First-principles data

- Au8Sn (Immm, no. 71): r2SCAN meta-GGA mean Bader charge on gold atoms -0.11 e, mean Bader charge on tin atoms 0.88 e
- NaLiScCl5 (C2/c, no. 15): r2SCAN+rVV10 mean Bader charge on sodium atoms 0.90 e, mean Bader charge on lithium atoms 0.90 e, mean Bader charge on scandium atoms 2.03 e, mean Bader charge on chlorine atoms -0.77 e
- Ca8Pd2Sn (C2/m): r2SCAN meta-GGA mean Bader charge on calcium atoms 1.16 e, mean Bader charge on palladium atoms -3.26 e, mean Bader charge on tin atoms -2.80 e
- potassium tetrafluorogallate (Cmcm, no. 63): r2SCAN meta-GGA mean Bader charge on potassium atoms 0.91 e, mean Bader charge on gallium atoms 2.22 e, mean Bader charge on fluorine atoms -0.78 e
- ordered Mg0.5Zn0.5 (Pnma, no. 62): r2SCAN meta-GGA mean Bader charge on magnesium atoms 1.50 e, mean Bader charge on zinc atoms -1.50 e
- Ti2Mn2IrPtAl2 (P-4m2, no. 115): r2SCAN meta-GGA mean Bader charge on titanium atoms 1.42 e, mean Bader charge on manganese atoms -0.20 e, mean Bader charge on iridium atoms -3.21 e, mean Bader charge on platinum atoms -2.82 e, mean Bader charge on aluminum atoms 1.79 e
- Mg2Ir2Si (P4/mbm): r2SCAN meta-GGA mean Bader charge on magnesium atoms 1.60 e, mean Bader charge on iridium atoms -2.26 e, mean Bader charge on silicon atoms 1.32 e
- K3Pd3P2 (R-3m, no. 166): r2SCAN meta-GGA mean Bader charge on potassium atoms 0.76 e, mean Bader charge on palladium atoms -0.27 e, mean Bader charge on phosphorus atoms -0.74 e
- ordered SrIn0.8Ga0.2 (P4/mmm, no. 123): r2SCAN meta-GGA mean Bader charge on strontium atoms 1.28 e, mean Bader charge on indium atoms -1.26 e, mean Bader charge on gallium atoms -1.33 e
- CH8BN (Pnma, no. 62): r2SCAN+rVV10 mean Bader charge on carbon atoms 0.29 e, mean Bader charge on hydrogen atoms -0.11 e, mean Bader charge on boron atoms 1.92 e, mean Bader charge on nitrogen atoms -1.30 e
- Rb3Y2BiSe6 (C2/m, no. 12): r2SCAN+rVV10 mean Bader charge on rubidium atoms 0.79 e, mean Bader charge on yttrium atoms 1.98 e, mean Bader charge on bismuth atoms 1.21 e, mean Bader charge on selenium atoms -1.25 e
- HfTe2S6 (C2/m, no. 12): r2SCAN+rVV10 mean Bader charge on hafnium atoms 2.23 e, mean Bader charge on tellurium atoms 1.28 e, mean Bader charge on sulfur atoms -0.80 e
- La5Sn (Cmmm, no. 65): r2SCAN meta-GGA mean Bader charge on lanthanum atoms 0.35 e, mean Bader charge on tin atoms -1.77 e
- NiHfTeO6 (P-31c, no. 163): r2SCAN+U mean Bader charge on nickel atoms 1.44 e, mean Bader charge on hafnium atoms 2.72 e, mean Bader charge on tellurium atoms 3.41 e, mean Bader charge on oxygen atoms -1.26 e
- barium hexafluorophosphate (P-4m2, no. 115): r2SCAN+rVV10 mean Bader charge on barium atoms 1.79 e, mean Bader charge on phosphorus atoms 3.99 e, mean Bader charge on fluorine atoms -0.81 e
- Fe2Al9Si4O24 (C2/m, no. 12): r2SCAN+U mean Bader charge on iron atoms 1.67 e, mean Bader charge on aluminum atoms 2.60 e, mean Bader charge on silicon atoms 3.32 e, mean Bader charge on oxygen atoms -1.67 e
- ordered Zn3In0.25Ga1.75 (R-3m, no. 166): r2SCAN meta-GGA mean Bader charge on zinc atoms 0.01 e, mean Bader charge on indium atoms 0.29 e, mean Bader charge on gallium atoms -0.06 e
- CaPb5Te6 (C2/m): r2SCAN+rVV10 mean Bader charge on calcium atoms 1.46 e, mean Bader charge on lead atoms 0.78 e, mean Bader charge on tellurium atoms -0.90 e
- LuF3 (Pm-3m): r2SCAN meta-GGA mean Bader charge on lutetium atoms 2.39 e, mean Bader charge on fluorine atoms -0.80 e
- MnAu2 (Pnma): r2SCAN meta-GGA mean Bader charge on manganese atoms 1.01 e, mean Bader charge on gold atoms -0.51 e
- TlPdGaF6 (P312, no. 149): r2SCAN meta-GGA mean Bader charge on thallium atoms 0.94 e, mean Bader charge on palladium atoms 1.31 e, mean Bader charge on gallium atoms 2.18 e, mean Bader charge on fluorine atoms -0.74 e
- Rb5SiO4(OH) (C2/m): r2SCAN meta-GGA mean Bader charge on rubidium atoms 0.83 e, mean Bader charge on hydrogen atoms 0.48 e, mean Bader charge on silicon atoms 3.26 e, mean Bader charge on oxygen atoms -1.58 e
- CrFe2Ni (I4/mmm): r2SCAN meta-GGA mean Bader charge on chromium atoms 0.62 e, mean Bader charge on iron atoms -0.01 e, mean Bader charge on nickel atoms -0.61 e
- K4Na2Fe(HF2)3F6 (P2, no. 3): r2SCAN+U mean Bader charge on potassium atoms 0.90 e, mean Bader charge on sodium atoms 0.90 e, mean Bader charge on iron atoms 2.12 e, mean Bader charge on hydrogen atoms 0.73 e, mean Bader charge on fluorine atoms -0.81 e
- Cs3CuF6 (C2/m): r2SCAN meta-GGA mean Bader charge on cesium atoms 0.92 e, mean Bader charge on copper atoms 1.74 e, mean Bader charge on fluorine atoms -0.75 e
- TiCo3Ga2 (P4/mmm, no. 123): r2SCAN meta-GGA mean Bader charge on titanium atoms 1.38 e, mean Bader charge on cobalt atoms -0.60 e, mean Bader charge on gallium atoms 0.21 e
- La2Pt3P (Fmmm, no. 69): r2SCAN meta-GGA mean Bader charge on lanthanum atoms 1.72 e, mean Bader charge on platinum atoms -0.96 e, mean Bader charge on phosphorus atoms -0.56 e
- Ba2AgIn (P21/m, no. 11): r2SCAN meta-GGA mean Bader charge on barium atoms 1.12 e, mean Bader charge on silver atoms -1.02 e, mean Bader charge on indium atoms -1.21 e
- ScNb6Sn5 (R-3m, no. 166): r2SCAN meta-GGA mean Bader charge on scandium atoms 1.52 e, mean Bader charge on niobium atoms 0.47 e, mean Bader charge on tin atoms -0.86 e
- pyrite-type MgTe2 (Pa-3): r2SCAN+rVV10 mean Bader charge on magnesium atoms 1.63 e, mean Bader charge on tellurium atoms -0.81 e
- ZrZn2Al5 (I4/mmm): r2SCAN meta-GGA mean Bader charge on zirconium atoms 0.82 e, mean Bader charge on zinc atoms -0.49 e, mean Bader charge on aluminum atoms 0.03 e
- Rh5Pt7 (P-1, no. 2): r2SCAN meta-GGA mean Bader charge on rhodium atoms 0.21 e, mean Bader charge on platinum atoms -0.15 e